Task: estimate the r²SCAN+rVV10 result for α-In₂Se₃-like monolayer Ga₂Se₃ (at -1% biaxial strain, uniform polarization reversal at fixed lattice, starting with the fourfold metal below and sixfold above, s is the path length over all atoms) (remark: not checked against measurements).
Answer: height of the middle anion above the metals' mean at s = 0.32 Å 0.35 Å, height of the middle anion above the metals' mean at s = 0.66 Å 0.31 Å, height of the middle anion above the metals' mean at s = 0.99 Å 0.26 Å, height of the middle anion above the metals' mean at s = 1.25 Å 0.21 Å, height of the middle anion above the metals' mean at s = 1.63 Å 0.12 Å and height of the middle anion above the metals' mean at s = 1.95 Å 0.05 Å